DFT results

Formula	Space group	Theory	Result
V4Ni2Rh3	#12	r2SCAN meta-GGA	average atomic basin volume of vanadium from Bader analysis 10.0 Å³; average atomic basin volume of nickel from Bader analysis 12.5 Å³; average atomic basin volume of rhodium from Bader analysis 16.8 Å³
Y8P3NSe4	#166	r2SCAN meta-GGA	average atomic basin volume of yttrium from Bader analysis 15.3 Å³; average atomic basin volume of phosphorus from Bader analysis 29.6 Å³; average atomic basin volume of nitrogen from Bader analysis 20.0 Å³; average atomic basin volume of selenium from Bader analysis 31.5 Å³
Sn4O(PO4)2	#14	r2SCAN meta-GGA	average atomic basin volume of tin from Bader analysis 23.7 Å³; average atomic basin volume of phosphorus from Bader analysis 2.8 Å³; average atomic basin volume of oxygen from Bader analysis 15.3 Å³
RbAl2F7	P2/m	r2SCAN meta-GGA	average atomic basin volume of rubidium from Bader analysis 27.1 Å³; average atomic basin volume of aluminum from Bader analysis 3.0 Å³; average atomic basin volume of fluorine from Bader analysis 14.8 Å³
La4P2Cl3	#164	r2SCAN+rVV10	average atomic basin volume of lanthanum from Bader analysis 23.3 Å³; average atomic basin volume of phosphorus from Bader analysis 31.2 Å³; average atomic basin volume of chlorine from Bader analysis 31.2 Å³
FrBi2S4	#2	r2SCAN+rVV10	average atomic basin volume of francium from Bader analysis 39.1 Å³; average atomic basin volume of bismuth from Bader analysis 24.7 Å³; average atomic basin volume of sulfur from Bader analysis 29.8 Å³
HgCd5Br12	#12	r2SCAN+rVV10	average atomic basin volume of mercury from Bader analysis 20.7 Å³; average atomic basin volume of cadmium from Bader analysis 16.9 Å³; average atomic basin volume of bromine from Bader analysis 34.4 Å³
Sc8NSe4S3	#166	r2SCAN meta-GGA	average atomic basin volume of scandium from Bader analysis 10.9 Å³; average atomic basin volume of nitrogen from Bader analysis 17.1 Å³; average atomic basin volume of selenium from Bader analysis 28.4 Å³; average atomic basin volume of sulfur from Bader analysis 24.3 Å³